Calculated properties

We ran DFT (PBE) on Mo1 N2 Zr1 (P-6m2) (+1% uniaxial strain along [1-100]) and found that its mean transverse strain is -0.316 %.

We ran DFT (PBE) on K2NiF4-type Rb2MgF4 (I4/mmm) (remark: doubtful) and found that its hole mass (harmonic mean over directions) is 4.088 m_e.

When Co10 Cr1 Mn4 Si5 (R-3m) is calculated with DFT (PBE), the magnetic moment is 1.20 μB per atom.

When Hg1 S2 Se2 Zn3 (Cm) is calculated with DFT (PBE), the hole mass (harmonic mean over directions) is 0.255 m_e.